Calculated properties

r²SCAN+rVV10 gives MoCl5 adsorbed on a full inhibitor layer of dichlorodimethylsilane (bound by SiMe2Cl2 + H* → SiC2H6Cl* + HCl; 2.8 per nm²), less one molecule per cell, on amorphous SiO2 with 4.1 OH per nm² (1.45 nm² cell) (remark: not checked against measurements; one patch of a glass that a learned potential made; the slab has a lower form) a molecular adsorption energy, E(surface + molecule) − E(surface) − E(molecule) of -0.67 eV.